First-principles data

Compound  Case  Theory  Remark  E_ads of the reactant (negative if bound) [eV]
α-cristobalite SiO2(101) with 4.9 single silanols per nm²  etch step (*O)3Si(CF3) + HCl(g) → (*O)3SiCl + CHF3(g) (HCl replacing CF3), 1.63 nm² cell  RPBE//r²SCAN+rVV10  not checked against measurements  -0.07